Simulation summary

an O vacancy holding one H in amorphous In-Ge oxide (In:Ge = 5:1) by HSE06 (relaxed in HSE06) (remark: a learned potential made the glass; not checked against measurements) → std. dev. of ΔEr per H over sites, vacancy filled from H2 gas, charge 0 when empty and +1 when filled, Fermi level at the conduction band minimum 0.30 eV, std. dev. of ΔEr per H over sites, vacancy filled from H2 gas, charge +2 when empty and +1 when filled, Fermi level at the conduction band minimum 0.43 eV